Calculations on triclinic Ag2Be2SnS5 (space group P1) with r2SCAN+rVV10 yield an energy of formation of -0.64 eV/atom.

With r2SCAN meta-GGA, we obtain for monoclinic La4O5 (space group P2/m) an energy of formation of -3.36 eV/atom.

Calculations on tetragonal SrSn2O5 (space group P4_2/mnm) with r2SCAN meta-GGA yield an energy of formation of -1.95 eV/atom.

With r2SCAN meta-GGA, we obtain for tetragonal Cr7N (space group P4/mmm) an energy of formation of 0.06 eV/atom.